Simulation summary

## CaSb$_2$F$_{12}$ (C2)
rVV10 results
remark: without LO-TO splitting
highest-frequency Γ mode without LO–TO splitting: 651 1/cm

## Mg$_3$IrZn$_8$ (P3m1), neutral zinc on the magnesium site (ZnMg) (next to 3 Ir, 1 Mg and 12 Zn), relative to the pure elements, supercell of 36 atoms
LDA results
remark: doubtful: it includes the strain energy of another functional's geometry
E$_{form}$: 1.27 eV

## KHgS (C2/m)
PBEsol results
computed smallest direct gap: 1.100 eV

## InGa$_3$As$_2$Sb$_2$ (P-4m2)
HSE06 results
computed VBM–CBM gap: 0.46 eV

## Sn$_3$Si$_3$N$_8$ (C2), neutral tin vacancy (VSn) (site 2 of 2), relative to the pure elements, supercell of 28 atoms
LDA results
remark: doubtful: it includes the strain energy of another functional's geometry
E$_{form}$: 8.74 eV

## RhIn$_4$ (P2/m), neutral indium interstitial (In$_{i}$), 30 atoms per supercell
r2SCAN+SOC results
DOS within ~0.4 eV of E$_F$: 0.472 states/eV per atom

## Rb$_2$As$_2$SSe$_3$ (P1), neutral selenium on the sulfur site (SeS), relative to the pure elements, supercell of 32 atoms
r2SCAN+rVV10 results
E$_{form}$: 0.27 eV

## Ga4Al3N7 (R3m)
PET-OMat-S (machine-learned potential) results
Hill shear modulus: 113.8 GPa
E$_{Hill}$: 281.1 GPa
C$_{11}$: 358.0 GPa
C$_{12}$: 101.9 GPa
C$_{13}$: 70.69 GPa
C$_{33}$: 389.9 GPa

## Ta$_5$Pt(110) surface (C2/m), 6.3 Å thick film
r2SCAN results
E$_{vac}$ − E$_F$: 3.88 eV

## W2B3 (Imm2), (010) surface, 12.3 Å film
PBEsol results
surface formation energy: 3.80 J m⁻²

## orthorhombic barium vanadium sulfide(110) surface, 23.0 Å thick film
HISS results
remark: doubtful
computed VBM–CBM gap: 0.59 eV

## thallium hexafluorogermanate(110) surface (Fm-3m), 6.0 Å thick film
PBEsol results
surface formation energy: 0.11 J m⁻²

## Ni$_2$SeTe$_2$(001) surface (P-1), 14.9 Å thick film
HSE06 results
remark: doubtful: it includes the strain energy of another functional's geometry
surface formation energy: 0.12 J m⁻²

## VPt$_4$SSe$_9$ (P3m1)
PBEsol+DMFT results
largest screened d-shell local moment in the paramagnetic phase: 1.673 μB
largest equal-time local magnetic moment of any d shell: 2.256 μB

## PtAg3 (C2/m)
PBEsol results
polycrystalline shear wave velocity: 1.836 km s⁻¹
Debye characteristic temperature from elastic data: 243.9 K

## TiTaMoRh(110) surface (F-43m), 4.4 Å thick film
optB88-vdW results
E$_{vac}$ − E$_F$: 4.19 eV

## CsBiSTe (R3m), (11-20) surface, 8.7 Å film
HSE06 results
computed VBM–CBM gap: 2.40 eV

## MnSn$_4$Te$_5$(110) surface (I4), 6.9 Å thick film
r2SCAN results
remark: not the ground state
magnetic moment: 0.50 μB per atom

## Ni$_2$Sn$_2$Sb (P-1), bismuth incorporated on the antimony sublattice (BiSb), substituted fraction x = 1/6
BEEF-vdW results
remark: doubtful: it includes the strain energy of another functional's geometry
ΔE$_{sub}$: 0.45 eV

## ZrCuAl (P31m), neutral copper on the aluminum site (CuAl), 27 atoms per supercell
HSE06 results
DOS within ~0.4 eV of E$_F$: 0.396 states/eV per atom

## MgZn$_6$S$_7$ (R3m), neutral zinc vacancy (VZn) (site 4 of 6), 42 atoms per supercell
r2SCAN+rVV10 results
remark: doubtful: the moment doesn't fit the electron count, so bands are partly filled on this k-mesh
cell spin magnetic moment: 1.75 μB
maximum local spin moment: 0.265 μB

## Ca2AgIn (Fm-3m)
r2SCAN results
formation enthalpy: -0.41 eV atom⁻¹

## YScAsTe(11-20) surface (R3m), 4.0 Å thick film
r2SCAN results
surface formation energy: 0.94 J m⁻²

## SrLa4Ag5 (P4/mmm), (110) surface, 8.0 Å film
HISS results
computed VBM–CBM gap: 0.00 eV

## YMnRuC2 (I-4m2), neutral Y vacancy, 25-atom cell, from the pure elements
LDA results
remark: doubtful: it includes the strain energy of another functional's geometry
E$_{form}$: 3.97 eV

## SrGaP (Pnma), chlorine incorporated on the phosphorus sublattice (ClP), substituted fraction x = 1/8
r2SCAN-L results
remark: doubtful: it includes the strain energy of another functional's geometry
ΔE$_{sub}$: -0.53 eV

## SnGe$_7$ (Pm)
GFN1-xTB (tight binding) results
DOS within ~0.4 eV of E$_F$: 0.092 states/eV per atom

## IrCo$_6$ (P-6m2), manganese incorporated on the iridium sublattice (MnIr), doped with 16.7% manganese
r2SCAN results
DOS within ~0.4 eV of E$_F$: 0.867 states/eV per atom
DOS spin polarization near E$_F$: -54.94 %
cell spin magnetic moment: 68.71 μB
maximum local spin moment: 3.081 μB

## NbRu$_3$Al$_2$ (P4/mmm)
r2SCAN results
a-axis lattice constant: 3.072 angstrom
unit cell dimension c: 9.023 angstrom

## Al$_5$P$_2$Sb$_3$ (Imm2)
PBEsol results
mean atomic volume: 25.3 A^3/atom

## LiNbO3-type zinc metatitanate, rhenium incorporated on the titanium sublattice (ReTi), substituted fraction x = 1/8
r2SCAN+rVV10 results
remark: doubtful: differences from other cells or methods may come from unequal k-meshes, smearings or other settings
maximum local spin moment: 1.614 μB

## Zr$_2$InAl (I4/mmm)
optB88-vdW results
computed VBM–CBM gap: 0.00 eV